Simulation summary

crystal	symmetry	theory	result
Zn3SeS2	No. 44	r2SCAN	electron DOS mass 0.171 mₑ; lightest principal electron mass 0.176 mₑ; m*e along the heaviest axis 0.177 mₑ; CB to CB+1 separation ΔE at the CBM k-point 2.13 eV; valence-band DOS effective mass 1.045 mₑ; hole effective mass in the lightest direction 0.293 mₑ
La2CuFeO6	No. 87	r2SCAN+U	electron DOS mass 1.89 mₑ; smallest vertical gap to the next band up among states near the conduction band edge 1.32 eV; lightest principal electron mass 1.00 mₑ; m*e along the heaviest axis 1.41 mₑ; CB to CB+1 separation ΔE at the CBM k-point 1.60 eV; valence-band DOS effective mass 1.99 mₑ
kesterite-type Cu2ZnSnS4	-	r2SCAN+rVV10	electron DOS mass 0.13 mₑ; lightest principal electron mass 0.14 mₑ; m*e along the heaviest axis 0.14 mₑ; CB to CB+1 separation ΔE at the CBM k-point 1.60 eV; valence-band DOS effective mass 1.09 mₑ; hole effective mass in the lightest direction 0.75 mₑ
SnIBr	No. 62	r2SCAN+rVV10	electron DOS mass 1.519 mₑ; lightest principal electron mass 0.25 mₑ; m*e along the heaviest axis 1.901 mₑ; CB to CB+1 separation ΔE at the CBM k-point 0.14 eV; valence-band DOS effective mass 2.468 mₑ; hole effective mass in the lightest direction 1.149 mₑ